First-principles data

ordered PtGe$_{0.5}$Si$_{0.5}$ (space group Pmma, orthorhombic), (001) in-plane biaxial strain of +2% / GGA-PBEsol / mean density of states in a window of roughly ±0.2 eV centred on E$_F$: 0.172 states/eV per atom / average in-plane normal stress (+ tensile, − compressive): 4.943 GPa
ZrRuSi (zirconium ruthenium silicide) (space group P$\bar{6}$2m, hexagonal) / TPSS / mean density of states in a window of roughly ±0.2 eV centred on E$_F$: 0.457 states/eV per atom